DFT results

Q: What does a thermal average over PBEsol's bands (fitted to HSE06's) give for rhombohedral CsBaBr3 (cesium barium bromide) (R3c)?
A: The electrons' conductivity mass on HSE06's bands is 0.425 mₑ.